Computed values

compound & symmetry & case & theory & remark & result \\
\hline
(001) monoclinic Al$_{6}$CuNi$_{2}$Rh$_{3}$ surface & No. 12 & 12.4 Å thin film & PBEsol & - & surface energy per unit area 1.76 J m⁻² \\
orthorhombic Ga$_{2}$Mg$_{4}$Sr & No. 65 & neutral interstitial boron, 42 atoms per supercell & optB88-vdW & - & density of electronic states g(E) within roughly 0.4 eV on either side of the Fermi level 0.396 states/eV per atom \\
AlCoIr$_{2}$ & - & film, in (11$\bar{2}$0) orientation,, approximately 8 Å thick, with Ag on the outermost Al sites & BEEF-vdW & - & work function φ 4.91 eV \\
Li2MnBr5 & Cm & - & PBEsol+DMFT & - & largest long-lived d-shell local moment in the paramagnetic state 4.185 μ_B; maximum short-time (τ = 0) d-shell moment 4.272 μ_B \\
monoclinic AlGa$_{3}$Mg$_{4}$S$_{10}$ & No. 8 & - & HSE06+D3(BJ) & doubtful: it includes the strain energy of another functional's geometry & formation energy referenced to the P$\bar{3}$m1 phases of Mg$_{2}$Ga$_{2}$S$_{5}$ and Mg$_{2}$Al$_{2}$S$_{5}$ 0.086 meV per atom \\
EuFSbZn & - & film, in (100) orientation,, approximately 8 Å thick, with P on the outermost Sb sites & PBEsol & - & average nearest-neighbor distance 2.404 angstrom; vertical distance between the top and bottom atoms 5.941 angstrom; distance from a substituted site to the nearest host atom in the film 2.388 angstrom \\
tetragonal Al$_{4}$RhRu$_{3}$ & No. 139 & - & PBEsol & - & density of electronic states g(E) within roughly 0.2 eV on either side of the Fermi level 0.573 states/eV per atom; Voigt–Reuss–Hill shear modulus 118.2 GPa; VRH-averaged elastic modulus E 300.6 GPa; elastic stiffness coefficient c$_{11}$ 386.4 GPa; elastic stiffness coefficient c$_{12}$ 118.8 GPa; elastic stiffness coefficient c$_{13}$ 150.7 GPa \\
monoclinic HfS$_{2}$Te$_{2}$Zr & No. 8 & atomically thin sheet, 2-layer-thick film & HSE06+D3(BJ) & - & E$_{vac}$ − E$_{VBM}$ 5.26 eV \\
(100) tetragonal RhV$_{7}$ surface & No. 139 & 8.4 Å thin film & HSE06 & - & calculated bandgap energy 0.00 eV \\
cubic AuCo$_{3}$N & No. 221 & - & PBEsol+DMFT & - & largest long-lived d-shell local moment in the paramagnetic state 0.998 μ_B; maximum short-time (τ = 0) d-shell moment 1.653 μ_B \\
orthorhombic Ba$_{2}$Si & No. 62 & - & r²SCAN & - & calculated bandgap energy 0.16 eV \\
(10$\bar{1}$0) hexagonal InPd$_{2}$Ti surface & No. 194 & 3.8 Å thin film & r²SCAN & - & work function φ 4.42 eV \\
(100) tetragonal Pd$_{6}$SiZn surface & No. 139 & 6.1 Å thin film & r²SCAN & - & work function φ 5.02 eV \\
FeRhCu2 & I-4m2 & (100) surface, 3.7 Å film & HSEsol & - & net magnetic moment μ 1.09 Bohr magnetons per atom \\
tetragonal CaFeP$_{2}$Ru & No. 119 & arsenic-for-phosphorus substitution, 1 out of 10 & v2-sregTM & - & density of electronic states g(E) within roughly 0.4 eV on either side of the Fermi level 0.419 states/eV per atom \\
alpha-AuTi & - & - & HSE06 & - & density of electronic states g(E) within roughly 0.4 eV on either side of the Fermi level 0.377 states/eV per atom \\
orthorhombic C$_{5}$Si$_{3}$Ti$_{2}$ & No. 44 & germanium-for-carbon substitution (next to 4 Si), 1 out of 25 & MACE-MPA-0 (machine-learned potential) & - & substitution energy 1.13 eV \\
tetragonal Ag$_{4}$CaY$_{3}$ & No. 123 & neutral interstitial carbon, 32 atoms per supercell & r²SCAN & - & density of electronic states g(E) within roughly 0.4 eV on either side of the Fermi level 0.633 states/eV per atom \\
monoclinic Co$_{2}$Se$_{3}$Ti & No. 11 & neutral missing titanium atom, 24 atoms per supercell & rVV10 & - & density of electronic states g(E) within roughly 0.4 eV on either side of the Fermi level 0.910 states/eV per atom; spin polarization around the Fermi energy -7.19 %; total spin moment per cell 6.82 μ_B; highest spin moment of any atom 1.427 μ_B \\
AgBS2 & C2/c & (001) surface, 11.6 Å film & HSEsol & - & calculated direct gap E$_{g}$,dir 2.931 eV \\
CsBeBr3 & R3m & neutral Cs vacancy, 35-atom cell & N12 & - & calculated widest gap in the density of states around E$_{F}$ 4.595 eV; calculated energy of the lowest unoccupied state relative to the highest occupied state 0.000 eV \\
hexagonal GaMg$_{14}$Sn & No. 187 & neutral missing magnesium atom (next to 12 Mg), 32 atoms per supercell & r²SCAN & - & density of electronic states g(E) within roughly 0.4 eV on either side of the Fermi level 0.399 states/eV per atom \\
monoclinic F$_{5}$MgNi & No. 15 & neutral interstitial oxygen, 28-atom host supercell, chemical potentials taken from the elemental phases & PBEsol & not the ground state & ΔE$_{f}$ 2.10 eV \\
tetragonal Nb$_{7}$Ru & No. 139 & neutral missing niobium atom (site 3 of 3), 32 atoms per supercell & HSE06 & - & density of electronic states g(E) within roughly 0.4 eV on either side of the Fermi level 0.782 states/eV per atom \\
tetragonal AlBaFO$_{4}$Sr$_{2}$ & No. 140 & cadmium-for-strontium substitution, 1 out of 8 & BLYP & doubtful: it includes the strain energy of another functional's geometry & substitution energy 4.72 eV \\
(100) tetragonal Ag$_{2}$RhZn$_{5}$ surface & No. 139 & 9.8 Å thin film & r²SCAN & - & surface energy per unit area 1.23 J m⁻² \\
(110) tetragonal GeLaRh surface & No. 109 & 6.1 Å thin film & rev-vdW-DF2 & - & calculated bandgap energy 0.00 eV \\
(10$\bar{1}$1) rhombohedral CrV$_{4}$ surface & No. 166 & 6.9 Å thin film & r²SCAN & - & average nearest-neighbor distance 2.382 angstrom; slab thickness between the outermost nuclei 5.763 angstrom; shortest interatomic contact 2.278 angstrom \\
(10$\bar{1}$1) rhombohedral BiO$_{3}$Y surface & No. 148 & 9.8 Å thin film & WC & - & electron affinity (EA) 2.93 eV \\
SnGeSi12 & R3m & neutral O interstitial, 56-atom cell, from the pure elements & HSE06 & doubtful: it includes the strain energy of another functional's geometry & ΔE$_{f}$ -2.61 eV \\
Pd12In3Sn & P4/mmm & Cd substituting for In (site 1 of 2), 1 in 6 & N12 & doubtful: it includes the strain energy of another functional's geometry & substitution energy 0.84 eV \\
(100) monoclinic Co$_{8}$Pt$_{3}$ surface & No. 12 & 7.8 Å thin film & PBEsol & - & work function φ 4.79 eV \\